Task: estimate the r2SCAN result for Ti on Si's site at the C core of the basal 90° Shockley partial in SiC [P63mc] (4H polytype, Burgers vector 1/3⟨1-100⟩, line along ⟨11-20⟩, glide plane (0001), core structure: glide set, with the single-period reconstruction, one defect per 12.3 Å of line).
Answer: nearest-neighbor distance of Ti in bulk, q = 0 2 Å, Löwdin atomic charge on Ti in the bulk (q = 0) 1.18 e and ΔV_rel (bulk, q = 0) 5.3 Å³